Simulation summary

Task: estimate the LAK on r²SCAN geometries result for an In atom (bonded to 5 O; to 4 O without the defect; 2.86 Å from the defect) at an O vacancy holding two H (charge 0; as one H on metal and a hydroxyl; the missing O was bonded to 2 In and 1 Ga; nearest metals Ga at 1.9 Å, In at 2.3 Å, In at 2.5 Å, Zn at 3.2 Å and Zn at 3.8 Å) in amorphous In-Ga-Zn-O (In:Ga:Zn = 5:1:6) (remark: such values missed their lab check, which had only other elements; a learned potential made the glass; it may ionize in a larger cell).
Answer: ¹¹⁵In quadrupole coupling C_Q (eQV_zz/h) 155 MHz

Q: What does HSE06 on r²SCAN geometries give for an In atom (bonded to 6 O; 3.66 Å from the defect) at an O vacancy (charge 0; the missing O was bonded to 2 In, 1 Ga and 1 Zn; nearest metals Ga at 2.2 Å, Zn at 2.2 Å, In at 2.3 Å, In at 2.6 Å and In at 3.0 Å) in amorphous In-Ga-Zn-O (In:Ga:Zn = 2:1:1) (remark: such values missed their lab check, which had only other elements; a learned potential made the glass; includes a lasting rearrangement of the glass)?
A: The ¹¹⁵In quadrupole coupling C_Q (eQV_zz/h) is 210 MHz.

Task: estimate the HSE06 on r²SCAN geometries result for an In atom (bonded to 6 O; 3.32 Å from the defect) at an O vacancy holding one H (charge -1; as H on metal; the missing O was bonded to 2 In and 2 Ga; nearest metals In at 1.9 Å, Ga at 2.1 Å, In at 2.2 Å, Ga at 2.3 Å and Ga at 3.4 Å) in amorphous In-Ga oxide (In:Ga = 2:1) (remark: such values missed their lab check, which had only other elements; a learned potential made the glass; it may ionize in a larger cell; metals trap two of the electrons, and in HSE06 such forms are almost never as stable as charge +1; includes a lasting rearrangement of the glass).
Answer: ¹¹⁵In quadrupole coupling C_Q (eQV_zz/h) -163 MHz

Q: What does r²SCAN give for an In atom (bonded to 4 O and 1 H; to 5 O without the defect; 2.17 Å from the defect) at interstitial H (charge -1; as H on metal; nearest metals Zn at 1.7 Å, In at 2.2 Å, In at 2.4 Å, Zn at 3.1 Å and In at 3.1 Å) in amorphous In-Zn-O with In:Zn = 5:1 (remark: such values missed their lab check, which had only other elements; a learned potential made the glass; usually not the lowest form at this charge; includes a lasting rearrangement of the glass)?
A: The ¹¹⁵In quadrupole coupling C_Q (eQV_zz/h) is 191 MHz and the asymmetry ηQ of the quadrupole coupling tensor is 0.64.

Q: What does HSE06 on r²SCAN geometries give for an In atom (neighbours O at 2.09, 2.13, 2.18 and 2.24 Å; H at 1.79 Å; nearest metal Ga at 2.99 Å; 1.79 Å from the defect) at an O vacancy holding two H (charge 0; as two H on metals; the missing O was bonded to 2 In, 1 Ga and 1 Zn; nearest metals In at 2.0 Å, Ga at 2.3 Å, Zn at 2.6 Å, In at 2.6 Å and Zn at 3.5 Å) in InGaZnO4 in a low-density amorphous state at 4.75 g/cm³ (remark: such values missed their lab check, which had only other elements; a learned potential made the glass; includes a lasting rearrangement of the glass)?
A: The ¹¹⁵In quadrupole coupling C_Q (eQV_zz/h) is -96 MHz and the asymmetry ηQ of the quadrupole coupling tensor is 0.89.

Q: What does LAK on r²SCAN geometries give for an In atom (bonded to 5 O at 2.07 to 2.28 Å) (the higher in coupling of 2 such) in amorphous In-Zn-O with In:Zn = 1:2 (pristine structure from quench run 6) (remark: such values missed their lab check, which had only other elements; a learned potential made the glass; the sign means little, as η is near 1)?
A: The ¹¹⁵In quadrupole coupling C_Q (eQV_zz/h) is 279 MHz.

Task: estimate the r²SCAN result for an In atom (bonded to 6 O; 3.46 Å from the defect) at interstitial H (charge -1; as H on metal; nearest metals In at 1.9 Å, In at 2.0 Å, In at 2.6 Å, In at 3.2 Å and In at 3.5 Å) in amorphous In-Zn-O with In:Zn = 1:1 (remark: such values missed their lab check, which had only other elements; a learned potential made the glass; usually not the lowest form at this charge).
Answer: ¹¹⁵In quadrupole coupling C_Q (eQV_zz/h) 156 MHz and asymmetry ηQ of the quadrupole coupling tensor 0.52

Q: What does HSE06 on r²SCAN geometries give for an In atom (bonded to 5 O; to 6 O without the defect; 2.36 Å from the defect) at an O vacancy holding one H (charge +1; as H on metal; the missing O was bonded to 4 In; nearest metals In at 1.9 Å, In at 2.4 Å, In at 2.4 Å, In at 2.8 Å and Zn at 3.5 Å) in amorphous In-Zn-O with In:Zn = 2:1 (remark: such values missed their lab check, which had only other elements; a learned potential made the glass)?
A: The ¹¹⁵In quadrupole coupling C_Q (eQV_zz/h) is -106 MHz.

Task: estimate the LAK on r²SCAN geometries result for an In atom (bonded to 6 O at 2.14 to 2.23 Å) in amorphous In-Ga oxide (In:Ga = 1:2) (defect-free, quenched sample 5) (remark: such values missed their lab check, which had only other elements; a learned potential made the glass).
Answer: ¹¹⁵In quadrupole coupling C_Q (eQV_zz/h) -141 MHz

Q: What does r²SCAN give for an In atom (bonded to 6 O; 3.94 Å from the defect) at an O vacancy holding one H (charge +1; as H on metal; the missing O was bonded to 2 In and 2 Ga; nearest metals Ga at 1.9 Å, In at 2.3 Å, Ga at 2.4 Å, In at 2.5 Å and Ga at 3.4 Å) in amorphous In-Ga-O with In:Ga = 3:1 (remark: such values missed their lab check, which had only other elements; a learned potential made the glass; the structure isn't a minimum in HSE06; includes a lasting rearrangement of the glass)?
A: The ¹¹⁵In quadrupole coupling C_Q (eQV_zz/h) is -251 MHz and the asymmetry ηQ of the quadrupole coupling tensor is 0.56.

Q: What does LAK on r²SCAN geometries give for an In atom (bonded to 6 O at 2.07 to 2.29 Å) in amorphous In-Ga-Zn-O (In:Ga:Zn = 5:1:3) (pristine structure from quench run 5) (remark: such values missed their lab check, which had only other elements; a learned potential made the glass)?
A: The ¹¹⁵In quadrupole coupling C_Q (eQV_zz/h) is -223 MHz.

Q: What does LAK on r²SCAN geometries give for an In atom (bonded to 5 O; to 6 O without the defect; 3.19 Å from the defect) at an O vacancy holding two H (charge +2; as one H on metal and a hydroxyl; the missing O was bonded to 4 In; nearest metals In at 2.1 Å, In at 2.3 Å, In at 2.3 Å, In at 2.6 Å and Ga at 3.5 Å) in amorphous In-Ga-Zn-O (In:Ga:Zn = 3:1:2) (remark: such values missed their lab check, which had only other elements; a learned potential made the glass)?
A: The ¹¹⁵In quadrupole coupling C_Q (eQV_zz/h) is 70 MHz.

Q: What does HSE06 on r²SCAN geometries give for an In atom (bonded to 6 O; to 5 O without the defect; 2.03 Å from the defect) at an O vacancy (charge +2; the missing O was bonded to 4 In; nearest metals In at 2.0 Å, In at 2.2 Å, In at 2.3 Å, In at 2.3 Å and Ga at 3.4 Å) in amorphous In-Ga-Zn-O (In:Ga:Zn = 10:1:1) (remark: such values missed their lab check, which had only other elements; a learned potential made the glass)?
A: The ¹¹⁵In quadrupole coupling C_Q (eQV_zz/h) is -122 MHz.

Q: What does r²SCAN give for an In atom (bonded to 6 O; 2.99 Å from the defect) at interstitial H (charge +1; as a hydroxyl; nearest metals Zn at 2.3 Å, Zn at 2.4 Å, Zn at 2.5 Å, Zn at 2.6 Å and In at 2.8 Å) in amorphous In-Ga-Zn-O (In:Ga:Zn = 1:3:6) (remark: such values missed their lab check, which had only other elements; a learned potential made the glass; includes a lasting rearrangement of the glass)?
A: The ¹¹⁵In quadrupole coupling C_Q (eQV_zz/h) is 187 MHz and the asymmetry ηQ of the quadrupole coupling tensor is 0.43.

Task: estimate the r²SCAN result for an In atom (bonded to 6 O; 3.24 Å from the defect) at interstitial H (charge -1; as H on metal; nearest metals Ga at 1.6 Å, Ga at 1.8 Å, Zn at 2.8 Å, Ga at 3.1 Å and In at 3.2 Å) in amorphous In-Ga-Zn-O (In:Ga:Zn = 1:4:1) (remark: such values missed their lab check, which had only other elements; a learned potential made the glass; usually not the lowest form at this charge).
Answer: ¹¹⁵In quadrupole coupling C_Q (eQV_zz/h) 125 MHz and asymmetry ηQ of the quadrupole coupling tensor 0.79

Task: estimate the HSE06 on r²SCAN geometries result for an In atom (bonded to 6 O; 3.67 Å from the defect) (the lower in coupling of 2 such) at an O vacancy with one H 2.7 Å away (charge -1; as H on metal; the missing O was bonded to 2 In and 1 Ga; the metals nearest to the vacant site are In at 1.5 Å, Ga at 1.7 Å, In at 2.9 Å, Zn at 3.2 Å and In at 3.3 Å) in amorphous In-Ga-Zn-O (In:Ga:Zn = 3:1:1) (remark: such values missed their lab check, which had only other elements; a learned potential made the glass; metals trap two of the electrons, and in HSE06 such forms are almost never as stable as charge +1; includes a lasting rearrangement of the glass).
Answer: ¹¹⁵In quadrupole coupling C_Q (eQV_zz/h) 164 MHz